First-principles data

rev-vdW-DF2 predicts that Al(Me-amd)(CH<sub>3</sub>) dissociation on Co(0001) (Al(Me-amd)(CH<sub>3</sub>)* → Al(CH<sub>3</sub>)* + Me-amd*) (Me-amd: N,N'-dimethylacetamidinate) has a Al-N distance in the transition state (breaking bond) of 2.96 Å, a magnitude of the transition state's imaginary frequency (rigid slab) of 48 cm-1, a net Bader charge on the adsorbate in the transition state of 0.49 e and a zero-point correction to the forward barrier of 0.00 eV. rev-vdW-DF2 predicts that the surface reaction Al(N(CH<sub>3</sub>)<sub>2</sub>)2(Me-amd)(ads) → Al(N(CH<sub>3</sub>)<sub>2</sub>)2(ads) + Me-amd(ads) on RuAl(110) with Al/Ru termination (Me-amd: N,N'-dimethylacetamidinate) has a Al-N distance in the transition state (breaking bond) of 2.32 Å, a magnitude of the transition state's imaginary frequency (rigid slab) of 113 cm-1, a net Bader charge on the adsorbate in the transition state of 0.07 e and a zero-point correction to the forward barrier of 0.03 eV.